Computed values

(331)-oriented Heusler Cu₂ZrAl surface [Fm3̄m, no. 225] | r2SCAN+rVV10 | surface formation energy 2.16 J/m2
(110)-oriented Zn₁₆SbS₁₅ surface [I4̄3m, no. 217], different surface termination | r²SCAN | surface formation energy 0.50 J/m2